{"formula": "monoclinic zirconia", "sg": "P21/c", "case": "Y replacing Zr paired with Ta replacing Zr, charge -1, spin 1/2, about C1 symmetry, nucleus: Zr with 7 O at 2.07 to 2.26 Å, 3.46 Å from the atom with the most spin", "xc": "HSE", "remark": "hardly checked against measurements for such a metal; the isotropic part lacks core polarization", "b(⁹¹Zr) (axial hf coupling, A∥ = a + 2b) [MHz]": -0.51}